K2PdSe2 [Cmc2_1] was studied in GGA-PBEsol (remark: without LO-TO splitting), where its highest optical phonon frequency at Γ equals 238 cm-1.